Computed values

We ran r2SCAN+D4 on InAgSeS (space group I2_12_12_1, orthorhombic) (remark: doubtful: it includes the strain energy of another functional's geometry) and found that its alloy formation enthalpy from the I-42d parent compounds AgInSe2 and AgInS2 is 2.234 meV per atom.